1. CoSr₂F₆ in No. 14, (100)-oriented surface, F termination above Sr, F and F: r2SCAN+U local magnetic moment of the topmost Co atoms 2.60 μB
2. V₂CaO₄ in No. 70, (001)-oriented surface, a half layer of Ca termination above 2 O: r2SCAN+U local magnetic moment of the topmost V atoms 1.46 μB
3. Heusler SnMnCu₂, (100)-oriented surface, a half layer of Cu termination above MnSn: DFT (r2SCAN) local magnetic moment of the topmost Mn atoms 4.03 μB
4. cesium manganese iodide in No. 194, (101̄0)-oriented surface, CsI termination above 2 I: r2SCAN+U+rVV10 local magnetic moment of the topmost Mn atoms 4.60 μB
5. chromium(II) bromide in No. 12, (201̄)-oriented surface, Br termination above Cr: r2SCAN+U+rVV10 local magnetic moment of the topmost Cr atoms 3.54 μB
6. Sc5Co4Ni in P4/mmm, (110) surface, ending in Sc5Co4Ni over Sc5Co4Ni: DFT (r2SCAN) local magnetic moment of the topmost Sc atoms 0.33 μB, local magnetic moment of the topmost Co atoms 1.42 μB
7. FeSr₂BaO₅ in No. 71, (011)-oriented surface, a half layer of Ba termination above O: DFT (r2SCAN) local magnetic moment of the topmost Fe atoms 3.07 μB
8. Ta₂NiMg₂O₈ in No. 15, (110)-oriented surface, O termination above O: r2SCAN+U local magnetic moment of the topmost Ni atoms 1.64 μB
9. VRbP₂S₇ in No. 5, (101̄)-oriented surface, S termination above P, S, S and RbVS: r2SCAN+rVV10 local magnetic moment of the topmost V atoms 1.64 μB
10. SnMnSb in No. 69, (111)-oriented surface, Sn termination above Mn: DFT (r2SCAN) local magnetic moment of the topmost Mn atoms 3.94 μB
11. Al₂EuGe in No. 62, (001)-oriented surface, Al termination above EuGe: DFT (r2SCAN) local magnetic moment of the topmost Eu atoms 6.81 μB
12. SrNi₂(PO₄)₂·2H₂O in No. 12, (001)-oriented surface, a half layer of Ni termination above OH: r2SCAN+U local magnetic moment of the topmost Ni atoms 1.69 μB
13. AgAs₂F₁₂ in No. 2, (100)-oriented surface, F termination above 2 F: r2SCAN+rVV10 local magnetic moment of the topmost Ag atoms 0.59 μB
14. CoScGe in No. 62, (101)-oriented surface, ScGe termination above Sc: DFT (r2SCAN) local magnetic moment of the topmost Co atoms 1.07 μB
15. CoBaOS in No. 63, (130)-oriented surface, Co termination above Ba: DFT (r2SCAN) local magnetic moment of the topmost Co atoms 2.10 μB
16. CaCr2Al20 in Fd-3m, (110) surface, ending in half a plane of CrAl over 2 Al: DFT (r2SCAN) local magnetic moment of the topmost Cr atoms 3.40 μB
17. K3CeP2S8 in P21/c, (010) surface, ending in K over K and S: r2SCAN+rVV10 local magnetic moment of the topmost Ce atoms 0.99 μB
18. GaFe₃Ge₂ in No. 191, (101̄1)-oriented surface, a half layer of Fe termination above Ge: DFT (r2SCAN) local magnetic moment of the topmost Fe atoms 2.87 μB
19. WFeN₂ in No. 194, (101̄4)-oriented surface, N termination above N and Fe₂W₂: DFT (r2SCAN) local magnetic moment of the topmost Fe atoms 2.96 μB
20. CrHoB₄ in No. 55, (010)-oriented surface, 2 B termination above Ho: DFT (r2SCAN) (remark: 4f moments left out) local magnetic moment of the topmost Cr atoms 1.38 μB
21. MoCu₃La₄O₁₂ in No. 11, (100)-oriented surface, O termination above Cu, MoO₄ and 2 O: DFT (r2SCAN) local magnetic moment of the topmost Cu atoms 0.59 μB
22. CeIr2Si in I41/amd, (101) surface, ending in Ce over Ir, Si, Ir and Ce: DFT (r2SCAN) local magnetic moment of the topmost Ce atoms 0.92 μB
23. Sn₂Mn₃ in No. 62, (001)-oriented surface, Sn termination above Mn: DFT (r2SCAN) local magnetic moment of the topmost Mn atoms 3.99 μB
24. Cd₂Gd in No. 191, (101̄1)-oriented surface, Cd termination above Gd: DFT (r2SCAN) local magnetic moment of the topmost Gd atoms 7.37 μB
25. L21 AlTiCo₂, (100)-oriented surface, a half layer of Co termination above TiAl: DFT (r2SCAN) local magnetic moment of the topmost Co atoms 1.42 μB
26. MnBi₂Cs₂S₅ in No. 62, (100)-oriented surface, Cs termination above Cs and S: r2SCAN+rVV10 local magnetic moment of the topmost Mn atoms 4.11 μB
27. Rh₅FeSc₂B₂ in No. 127, (110)-oriented surface, a half layer of Fe termination above ScRh₂: DFT (r2SCAN) local magnetic moment of the topmost Fe atoms 3.43 μB, local magnetic moment of the topmost Rh atoms 0.18 μB